Within r2SCAN+rVV10, against HSE06's band edges, substitutional arsenic on the selenium site in Rb6HgSe4 [P6_3mc] is found to have a depth of the deepest CTL from the closest band edge of 0.92 eV, a donor level below the CBM of 1.27 eV and a dopant acceptor ionisation energy from the valence-band edge of 1.39 eV.